Simulation summary

GeCSi6 [R3]; PBEsol; density of states N(E) averaged over approximately E_F ± 0.4 eV: 0.134 states/eV per atom